Compound & Case & Method & Remark & q_IAO(N), charge state +4 [e] \\
\hline
V_O–N complex near the a-Al₂O₃/a-In₃GaZn₂O₈ interface & 6.7 Å into the a-In₃GaZn₂O₈ from interface 2 & DFT-HSE06 & one site in one model & -0.01 \\